{"compound": "second intermediate in the aqueous oxidation of the Ge-Si bond of GeH(SiH3)F-SiH3 (a cluster model of SiGe) by H2O2", "system": "3 further explicit waters, etchant at 1 mol/L, multistep oxidation; at this point: with the bond broken and nothing in its place", "method": "ωB97M-V/SMD//B3LYP-D4", "intrinsic atomic orbital charge on the central Ge [e]": 0.08, "intrinsic atomic orbital charge on the leaving Si [e]": 1.02}